First-principles data

Q: What does r2SCAN give for Sc3Pt2Ga4 (C2/m)?
A: The 3d orbital population per Sc atom (occupied states) is 1.8, the centroid of the occupied Sc 3d PDOS (E_F = 0) is -2.28 eV, the 5d orbital population per Pt atom (occupied states) is 8.9, the centroid of the occupied Pt 5d PDOS (E_F = 0) is -3.84 eV, the 4s orbital population per Ga atom (occupied states) is 1.1 and the centroid of the occupied Ga 4s PDOS (E_F = 0) is -6.97 eV.

Q: What does r2SCAN give for SrY4In5 (P4/mmm)?
A: The 4d orbital population per Y atom (occupied states) is 2.1, the centroid of the occupied Y 4d PDOS (E_F = 0) is -2.06 eV, the 5s orbital population per In atom (occupied states) is 1.3, the centroid of the occupied In 5s PDOS (E_F = 0) is -5.76 eV, the 5p orbital population per In atom (occupied states) is 2.3 and the centroid of the occupied In 5p PDOS (E_F = 0) is -2.06 eV.